non-crystalline InGaZnO$_4$, O atom (bonded to 2 Ga and 1 Zn; 3.18 Å from the defect) at an O vacancy with one H 4.0 Å away (charge -1; as H on metal; the missing O was bonded to 1 In, 1 Ga and 1 Zn; the metals nearest to the vacant site are Ga at 1.4 Å, In at 1.7 Å, Zn at 2.2 Å, Zn at 3.3 Å and In at 3.5 Å)
functional: HSE06 on r²SCAN geometries
remark: such values missed their lab check; a learned potential made the glass; metals trap two of the electrons, and in HSE06 such forms are almost never as stable as charge +1
NQCC C_Q for ¹⁷O: 4.08 MHz

C on Si's site with added F near the interface of nitrided SiO2 on the polar faces of 4H-SiC, nitrided SiO$_2$/4H-SiC interface 1 (Si face, (0001)), 5.8 Å into the 4H-SiC
functional: r2SCAN
remark: one site in one model; not checked against measurements
ΔE$_{pass}$ (molecular F$_2$ reference, E$_F$ at 4H-SiC midgap, negative if exothermic): 0.90 eV
passivation energy using HF, liberating 1/2 H$_2$, negative when exothermic, with E$_F$ at gap centre of 4H-SiC: 3.72 eV

the reaction SiH3CH3* → CH3* + SiH3* on Si-terminated tetragonal MoSi2(112) precovered with 19.4 Mo per nm², 1.24 nm² cell
functional: harmonic transition-state theory on r²SCAN+rVV10//rev-vdW-DF2
remark: the same calculation in rev-vdW-DF2 missed its lab check on clean surfaces' barriers; the surface itself rearranges; the layer rearranges into a lower form than its reference; an adsorbed state may be short-lived
base-10 logarithm of the per-site reverse rate constant in s⁻¹ at 300 °C and unit coverages: -3.5

H$_3$PO$_4$-assisted hydrolysis of the Si-O bond of Si(CH$_2$SiH$_3$)(OH)$_2$-OSiH$_3$ in water (cluster model of a low-k film or silane monolayer), 3 additional explicit water molecules, 1 M etchant, associative mechanism
functional: ωB97M-V/SMD//B3LYP-D4
remark: this method missed its lab check
ΔG$_{RC}$ relative to isolated reactants (T = 25 °C): 17.8 kJ mol⁻¹
Gibbs free energy of the intermediate (adduct) relative to the separated reactants at 25 °C: 95.1 kJ mol⁻¹
G(product complex) − G(separated reactants) at 25 °C: 25.9 kJ mol⁻¹

substitutional H at a site 3.1 Å below the W(100) surface, side-of-vacancy site for H, vacancy formation energy included
functional: BEEF-vdW on rescaled rev-vdW-DF2 geometries
remark: the same calculation in rev-vdW-DF2 missed its lab check on pure metals
E$_f$(H_W) with μ_H = ½ E(H$_2$, g) and μ_W from bulk W: 3.17 eV
segregation energy relative to the equivalent site 4.6 Å below the surface (negative if this site is favored): -0.48 eV

amorphous In-Zn oxide (In:Zn = 1:2), O atom (bonded to 1 In and 3 Zn; 3.75 Å from the defect) at interstitial H (charge +1; as a hydroxyl; nearest metals Zn at 2.4 Å, Zn at 2.4 Å, Zn at 2.5 Å, Zn at 2.6 Å and In at 2.6 Å)
functional: r2SCAN
remark: not checked against measurements; a learned potential made the glass; without the cell's charged background, about 0.2 eV higher per unit of positive charge; with the core hole its sign may differ
initial-state O 1s core-level binding energy shift relative to the O average in the defect-free film: -0.10 eV
initial-state chemical shift of the O 1s XPS binding energy from the same atom's defect-free value: 0.06 eV

Si-H bond scission in SiF$_3$-H by OH⁻ with N(CH$_3$)$_4$⁺ in water, 3 additional explicit water molecules, 1 M preassociated etchant, associative pathway
functional: B3LYP-D4/C-PCM
remark: this method missed its lab check; another path, with a much lower barrier, may be taken instead
rise in G at 25 °C evaluated between the same two points as the ωB97M-V barrier: 105.4 kJ mol⁻¹

dissociation of adsorbed Al(CH$_3$)$_2$Cl into adsorbed Al(CH$_3$)$_2$ and Cl on Rh(100)
functional: harmonic transition-state theory on optB88-vdW//rev-vdW-DF2
remark: the same calculation in rev-vdW-DF2 missed its lab check on barriers; it probably has a faster way to split
log₁₀ of the forward rate constant k$_f$ (s⁻¹) at 200 °C: 10.7
log₁₀ of the forward rate constant k$_f$ (s⁻¹) at 300 °C: 11.1
log₁₀ of the forward rate constant k$_f$ (s⁻¹) at 400 °C: 11.4
base-10 logarithm of the per-site reverse rate constant in s⁻¹ at 300 °C and unit coverages: 9.0
common logarithm of the reaction probability per molecule striking the surface from the gas at 300 °C: 0.0